{"formula": "pair of neutral Cu and Tc atoms in vacuum", "case": "lowest-energy state found, with respect to the isolated atoms", "xc": "scalar-relativistic CCSD(T)", "remark": "not checked against measurements", "interaction energy (0.3 Å apart) [eV]": 7974.9, "interaction energy (0.35 Å apart) [eV]": 5363.5, "interaction energy (0.4 Å apart) [eV]": 3714.7, "interaction energy (0.45 Å apart) [eV]": 2650.0, "interaction energy (0.5 Å apart) [eV]": 1948.7, "interaction energy (0.6 Å apart) [eV]": 1037.7}
{"formula": "Hf2GaSb3", "sg": "P-4m2", "case": "r2SCAN structure", "xc": "r2SCAN with spin–orbit coupling", "mean Fermi velocity [×10⁵ m/s]": 6.57}